First-principles data

[r2SCAN+rVV10//rev-vdW-DF2] reaction CHCHCHC(C)CH* → CHCHCH* + CHCC* on Ni-terminated δ-Ni₂Si(100) (axes b < a < c) (remark: not checked against measurements): reaction energy relative to isolated adsorbed species, without coadsorbate interactions = 0.11 eV
[HSE06 hybrid DFT] Sr2Rh5B4 in Fmmm, r2SCAN structure, axes a < b < c: average Fermi velocity = 5.11 ×10⁵ m/s